Calculated properties

When YSiGe (space group P6/mmm) is calculated with DFT-PBEsol, the E_f is -0.56 eV/atom.

We ran LAK on TiBi (space group P63/mmc) (started as P63/mmc) (remark: doubtful: it includes the strain energy of another functional's geometry) and found that its E_f is 0.13 eV/atom.

We ran DFT-PBEsol on tetragonal Cu2TiZn (space group P4/mmm) and found that its E_f is -0.10 eV/atom.

When trigonal Eu2O2Se (space group P-3m1) is calculated with DFT-PBEsol, the E_f is -2.69 eV/atom.

When TiNbMo6 (space group P4/mmm) is calculated with DFT (LDA) (remark: doubtful: it includes the strain energy of another functional's geometry), the E_f is -0.11 eV/atom.

We ran RPA@PBEsol on rhombohedral NTi2Tl (space group R3m) (remark: doubtful: it includes the strain energy of another functional's geometry) and found that its E_f is -0.95 eV/atom.

We ran DFT-r2SCAN on rhombohedral CdF6Rh (space group R-3) and found that its E_f is -2.01 eV/atom.

When trigonal AuFrKNaTe2 (space group P3m1) is calculated with BEEF-vdW, the E_f is -0.79 eV/atom.